{"formula": "Ni4Al3Ge", "sg": "R3", "case": "(10-11) surface, slab: large", "xc": "BEEF-vdW, on RPBE's structures", "BEEF-vdW chlorine adsorption energy E_ads [eV]": -1.53, "BEEF-vdW-computed energy of adsorption for OH [eV]": -1.03, "BEEF-vdW adsorption energy difference E_ads(Cl) − E_ads(OH) [eV]": -0.50}